## VSe₂H, two-dimensional (2D) nanosheet, two layers, parallel, Se over V
TASK results
VBM depth below vacuum: 5.7 eV

## Mg₂Ga₂S₅, two-dimensional (2D) nanosheet, two layers, parallel, S over Ga
HISS results
VBM depth below vacuum: 6.5 eV

## Sc₂Se₃, two-dimensional (2D) nanosheet, two layers, parallel, Se over a deeper Se
LDA results
VBM depth below vacuum: 6.4 eV

## GeP, two-dimensional (2D) nanosheet, two layers, turned 180°, P over Ge
r2SCAN results
VBM depth below vacuum: 5.5 eV

## PbAt₂, two-dimensional (2D) nanosheet, two layers, turned 180°, At over At
SCAN+rVV10 results
VBM depth below vacuum: 5.9 eV

## Sb₂S₂Te, two-dimensional (2D) nanosheet, two layers, turned 180°, S over S
HSE12s results
VBM depth below vacuum: 6.1 eV

## Sb₂SSe₂, two-dimensional (2D) nanosheet
HSE03 results
VBM depth below vacuum: 5.7 eV

## Te₂Se, two-dimensional (2D) nanosheet, two layers, parallel, Te over Te
r2SCAN+rVV10 results
remark: doubtful: a label or description may not fit the structure that was computed
VBM depth below vacuum: 5.8 eV